| Compound | Symmetry | System | Functional | Remark | Surface energy relative to the bulk and H2 molecules [J/m²] |
|---|---|---|---|---|---|
| Ge5Si(100) surface | P21/m | H-capped slab of thickness 13.8 Å | WC | doubtful: it includes the strain energy of another functional's geometry | 0.516 |
| SiSn(100) surface | Pmna | H-capped slab of thickness 6.3 Å | LDA | doubtful: it includes the strain energy of another functional's geometry | 0.060 |
| SnGe3(001) surface | Cmcm | H-capped slab of thickness 4.2 Å | MACE-MPA-0 (machine-learned potential) | - | 0.299 |
| SnGe | P21 | (001) surface, 15.1 Å film, hydrogen-capped | SOGGA | doubtful: it includes the strain energy of another functional's geometry | 0.733 |
| SnGe2(001) surface | I41/amd | H-capped slab of thickness 4.5 Å | r²SCAN | - | 0.473 |
| Si (silicon) | P21/m | (010) surface, H-capped slab of thickness 11.5 Å | GGA-PBEsol | - | 0.133 |